First-principles data

the aqueous oxidation of the Ge-Si bond of Ge(SiH3)(OH)2-SiH3 (a cluster model of SiGe) by H2O2, 1 further explicit water, etchant at 1 mol/L, multistep oxidation by DLPNO-CCSD(T)/CBS//B3LYP-D4 plus ωB97M-V/SMD solvation (remark: this method missed its lab check) => Gibbs energy ΔG of the post-reactive complex relative to the reactants at infinite separation (25 °C) -447.3 kJ/mol
GaN in the wurtzite structure, ε_biax = +1%, (0001) film, single ferroelectric domain by DFT-LDA (remark: not checked against measurements) => d33,f along the film normal 2.37 pm/V